Compound, Symmetry, Case, Theory, Remark, Result, measured
VPd12, "Im-3, #204", "Au-on-Pd substitution (Au_Pd), 1 out of 24", HSE06, -, density of states within about 0.4 eV of the Fermi energy 0.776 states/eV per atom, -
4H-SiC, -, "Cl-on-C substitution (Cl_C) (site 1 of 2), 1 out of 16", PBEsol, -, ΔE_sub 4.17 eV, -
Ca4Cu3NiSi8, "C2/m, #12", -, PET-OMat-S (machine-learned potential), -, cell volume per atom 18.3 Å³ per atom, -
BaZnAlSi2, "I-4m2, #119", -, PBEsol, -, density of states within about 0.4 eV of the Fermi energy 0.377 states/eV per atom, -
Ir2CuZn5, "I4/mmm, #139", "Pd-on-Ir substitution (Pd_Ir), 1 out of 8", PBEsol, -, ΔE_sub -0.61 eV, -
clinoenstatite-type MgGeO3, -, "S-on-O substitution (S_O) (site 2 of 3), 1 out of 24", HSE06, -, unit-cell edge length a 9.713 angstrom; cell length b 9.086 angstrom; c lattice constant 5.221 angstrom; mean shortest interatomic distance from the doping site 2.085 angstrom; ΔV_atom/V_atom 3.358 %, -
Ga8S8Te3Se, Pmm2, -, PET-OMat-S (machine-learned potential), -, bulk modulus 25 GPa, -
NbAsTe, "C2/m, #12", -, SCAN+rVV10, -, density of states within about 0.4 eV of the Fermi energy 0.580 states/eV per atom, -
Nb2WMo8, C2/m, -, rev-vdW-DF2, -, computed band gap 0.00 eV, -
Y3Pt2Ga4(001) surface, "C2/m, #12", 15.4 Å thick film, PBEsol, -, density of states within about 0.2 eV of the Fermi energy 0.561 states/eV per atom, -
AuAg2(100) surface, "Immm, #71", 8.5 Å thick film, EAM (force field), -, γ_surf 1.14 J/m^2, -
Mg2SiO4, "P-3m1, #164", "In-on-Si substitution (In_Si), 1 out of 6", PET-OMat-S (machine-learned potential), -, ΔE_sub 6.24 eV, -
RhCu2Al3, P4/mmm, -, MACE-MPA-0 (machine-learned potential), -, formation enthalpy -0.50 eV atom⁻¹, -
HfNbCSn, "P63mc, #186", -, LDA, -, density of states within about 0.2 eV of the Fermi energy 0.531 states/eV per atom, -
Bi4Se3O4, Amm2, -, LDA, doubtful: it includes the strain energy of another functional's geometry, formation enthalpy -0.84 eV atom⁻¹, -
antifluorite Mg2C, -, "Cd-on-Mg substitution (Cd_Mg), 1 out of 32", HSE06, doubtful: it includes the strain energy of another functional's geometry, ΔE_sub 1.31 eV, -
K2CdSnS4(001) surface, "I-42m, #121", 6.7 Å thick film, TASK, -, electron affinity χ 4.64 eV, -
ordered Hf0.5Zr0.5Pd2In, "P-6m2, #187", "neutral Zr self-interstitial (Zr_i), 32-atom supercell", r²SCAN, -, maximum displacement of a host atom from its unrelaxed position 0.704 angstrom, -
TaPd, "P4/nmm, #129", "Sb-on-Ta substitution (Sb_Ta), 1 out of 16", r²SCAN, -, unit-cell edge length a 3.287 angstrom; c lattice constant 6.084 angstrom; average distance from the dopant site to its 14 nearest neighbors 3.002 angstrom; ΔV_atom/V_atom 0.257 %, -
RbNaCdO2, "C2/c, #15", -, SevenNet-0 (machine-learned potential), -, bulk modulus 41 GPa, -
Zn5In2S8, "I-4m2, #119", "Au-on-Zn substitution (Au_Zn) (site 2 of 2), 1 out of 10", vdW-DF3-opt1, -, computed widest band gap in the vicinity of the Fermi level 1.075 eV; computed energy of the lowest unoccupied state relative to the highest occupied state 0.000 eV, undoped Zn5In2S8 (hexagonal): band gap = 2.84 eV
TiCo, "Pm-3m, #221", -, r²SCAN, -, density of states within about 0.4 eV of the Fermi energy 0.647 states/eV per atom; DOS spin polarization near E_F 63.16 %; largest on-site spin moment 1.285 μB, -
ZrTe2, C2/m, -, HSE06+D3(BJ), -, density of states within about 0.4 eV of the Fermi energy 0.205 states/eV per atom, -
VPd11, Cmmm, "(010) surface, 5.8 Å film", r2SCAN+SOC, -, density of states within about 0.2 eV of the Fermi energy 1.216 states/eV per atom, -